amorphous InGaZnO4 bearing 6.9 OH groups per square nanometer, N atom (bonded to 2 H and N, and to Ga of the surface; donating 2 H bonds to O) of intact adsorbed N2H4, adsorbate coverage of 0.86 per nm² by PBEsol ΔSCF on r²SCAN+rVV10 geometries (remark: its lab check passed, but had no case like this; one small patch, and a learned potential made the glass; the surface is metastable, as it has a lower form) -> nitrogen 1s ionisation energy referred to the adsorbate-free surface's vacuum level after calibration against a single measured line 405.05 eV
clean (110)-oriented RuAl surface, N atom (bonded to H and 2 Si) of intact adsorbed SiMe3(NHSiMe3), adsorbate coverage of 1.00 per nm² by PBEsol ΔSCF on r²SCAN+rVV10 geometries (remark: its lab check passed, but had no case like this; at best metastable, as a reacted form is lower) -> N 1s XPS peak position on a Fermi-referenced binding-energy scale calibrated with one measured line 397.80 eV
amorphous Si3N4 with 4.3 NH2 and 4.3 NH per nm², surface N atom (bonded to H and Si, and to C of the adsorbate; 0.4 Å below the adsorbate-free surface's top heavy atom) beside reacted MeCHO (inserted into a surface Si-N bond), coverage 0.86 per nm² by r²SCAN ΔSCF on r²SCAN+rVV10 geometries (remark: its lab check passed, but had no case like this; one small patch, and a learned potential made the glass; the surface is metastable, as it has a lower form; other products may be lower) -> nitrogen 1s ionisation energy referred to the adsorbate-free surface's vacuum level after calibration against a single measured line 402.12 eV, nitrogen 1s core-electron binding energy shift (ΔCEBE) from the same level in the substrate 1.10 eV, initial-state component of the N 1s binding energy shift with respect to the substrate line 0.49 eV, N 1s XPS shift due to final-state effects, measured from the substrate's own peak 0.61 eV
bare Mo(110) surface, N atom (in C8H24N4Ta; bonded to 2 C and Ta; one of 2 alike) of reacted Ta(NMe2)5 (split into C8H24N4Ta (on Mo) and C2H6N (on Mo)), adsorbate coverage of 0.89 per nm² by RPBE ΔSCF on r²SCAN+rVV10 geometries (remark: its lab check passed, but had no case like this; other products may be lower; the hole is probably overscreened in this small cell; a charge-transfer final state, so the main line may lie higher) -> N 1s XPS peak position on a Fermi-referenced binding-energy scale calibrated with one measured line 398.06 eV
adsorbate-free wurtzite-type ZnO(10-10), N atom (in C9H24HfN3; bonded to 2 C and Hf, and to Zn of the surface; one of 2 alike) of the adsorbed product of the step Hf(NEtMe)4 → Hf(NEtMe)3* + NEtMe*, adsorbate coverage of 0.75 per nm² by r²SCAN ΔSCF on r²SCAN+rVV10 geometries (remark: its lab check passed, but had no case like this; the product may have lower forms) -> nitrogen 1s ionisation energy referred to the adsorbate-free surface's vacuum level after calibration against a single measured line 403.46 eV
(2×2)-O/Ru(0001) (0.25 ML, hcp hollow), N atom (bonded to 2 C and Al; one of 3 alike) of intact adsorbed Al(NMe2)3, adsorbate coverage of 0.99 per nm² by r²SCAN ΔSCF on r²SCAN+rVV10 geometries (remark: its lab check passed, but had no case like this) -> N 1s XPS peak position on a Fermi-referenced binding-energy scale calibrated with one measured line 397.62 eV
α-cristobalite SiO2(101) surface with 4.9 single silanol groups per nm², N atom (in Br2H2HfN; bonded to 2 H and Hf; accepting an H bond from O) of the adsorbed product of the step O-HfBr3* + NH3 → O-HfBr2(NH2)* + HBr (earlier: HfBr4 binds at O-H and loses Br as HBr), adsorbate coverage of 0.61 per nm² by PBEsol ΔSCF on r²SCAN+rVV10 geometries (remark: its lab check passed, but had no case like this; the product may have lower forms) -> nitrogen 1s ionisation energy referred to the adsorbate-free surface's vacuum level after calibration against a single measured line 403.92 eV
distorted cubic TaN(100) without adsorbates, surface N atom (bonded to 5 Ta, and to Mo of the adsorbate; 0.6 Å below the adsorbate-free surface's top heavy atom) beside intact adsorbed MoF6, adsorbate coverage of 0.65 per nm² by RPBE ΔSCF on r²SCAN+rVV10 geometries (remark: its lab check passed, but had no case like this; the thin slab distorts; the surface is metastable, as it has a lower form; the slab is probably too thin, so it may be 0.4 eV off; at best metastable, as a reacted form is lower) -> N 1s XPS peak position on a Fermi-referenced binding-energy scale calibrated with one measured line 397.73 eV, nitrogen 1s core-electron binding energy shift (ΔCEBE) from the same level in the substrate -0.72 eV
bare C54-TiSi2(001), N atom (bonded to 2 Si and 3 Ti of the surface) of reacted NF3 (split into N (on Si and Ti), F (on Si) and 2 × F (on Ti)), coverage 0.64 per nm² by PBEsol ΔSCF on r²SCAN+rVV10 geometries (remark: its lab check passed, but had no case like this; the thin slab distorts; the surface is metastable, as it has a lower form; other products may be lower) -> N 1s XPS peak position on a Fermi-referenced binding-energy scale calibrated with one measured line 397.69 eV
amorphous Al2O3 bearing 7.2 OH groups per square nanometer, N atom (bonded to C and N, and to Al of the surface) of intact adsorbed 1,2,4-triazole, adsorbate coverage of 0.90 per nm² by r²SCAN ΔSCF on r²SCAN+rVV10 geometries (remark: one small patch, and a learned potential made the glass; the surface is metastable, as it has a lower form) -> nitrogen 1s ionisation energy referred to the adsorbate-free surface's vacuum level after calibration against a single measured line 406.07 eV
bare NiAl(110), N atom (bonded to H, N and C) of intact adsorbed benzotriazole, coverage 1.08 per nm² by r²SCAN ΔSCF on r²SCAN+rVV10 geometries (remark: its lab check passed, but had no case like this) -> N 1s XPS peak position on a Fermi-referenced binding-energy scale calibrated with one measured line 401.07 eV
HfO2(-111) (monoclinic, hydroxylated, 2.3 terminal OH nm⁻² + 2.3 bridging OH nm⁻²), N atom (in C3H9HfNO; bonded to 2 C and Hf) of the adsorbed product of the step (O)2Hf(NEtMe)2* + H2O → (O)2Hf(NEtMe)(OH)* + HNEtMe (earlier: Hf(NEtMe)4 binds at O-H and loses NEtMe as HNEtMe, then the grafted group loses NEtMe as HNEtMe to another O-H), adsorbate coverage of 0.76 per nm² by PBEsol ΔSCF on r²SCAN+rVV10 geometries (remark: its lab check passed, but had no case like this; the product may have lower forms) -> nitrogen 1s ionisation energy referred to the adsorbate-free surface's vacuum level after calibration against a single measured line 402.84 eV
unpassivated germanium (100) in the p(2×2) tilted-dimer structure, N atom (in C9H24HfN3; bonded to 2 C and Hf) of the adsorbed product of the step Hf(NEtMe)4 → Hf(NEtMe)3* + NEtMe*, adsorbate coverage of 0.78 per nm² by PBEsol ΔSCF on r²SCAN+rVV10 geometries (remark: its lab check passed, but had no case like this; the product may have lower forms) -> nitrogen 1s ionisation energy referred to the adsorbate-free surface's vacuum level after calibration against a single measured line 403.18 eV
gaseous (N,N'-diisopropylacetamidinato)copper dimer ([Cu(iPr-amd)]2), N atom (bonded to 2 C and Cu; one of 4 alike), isolated molecule by RPBE ΔSCF on r²SCAN+rVV10 geometries (remark: its lab check passed, but lacked some of these elements) -> binding energy Eb of the nitrogen 1s level with respect to the vacuum level on a scale anchored to one measured peak 402.88 eV, XPS chemical shift of N 1s vs. N bonded to 3 H in NH3(g) -2.64 eV
clean (100)-oriented TiN surface, surface N atom (bonded to 5 Ti, and to Al of the adsorbate; 0.1 Å above the adsorbate-free surface's top heavy atom) beside intact adsorbed AlMe2(OiPr), adsorbate coverage of 0.86 per nm² by r²SCAN ΔSCF on r²SCAN+rVV10 geometries (remark: its lab check passed, but had no case like this) -> N 1s XPS peak position on a Fermi-referenced binding-energy scale calibrated with one measured line 397.15 eV, nitrogen 1s core-electron binding energy shift (ΔCEBE) from the same level in the substrate -0.07 eV, initial-state component of the N 1s binding energy shift with respect to the substrate line -0.20 eV, N 1s XPS shift due to final-state effects, measured from the substrate's own peak 0.13 eV
gaseous pyridine, N atom (bonded to 2 C), isolated molecule by HSE06 ΔSCF on r²SCAN+rVV10 geometries -> binding energy Eb of the nitrogen 1s level with respect to the vacuum level on a scale anchored to one measured peak 404.61 eV, XPS chemical shift of N 1s vs. N bonded to 3 H in NH3(g) -0.91 eV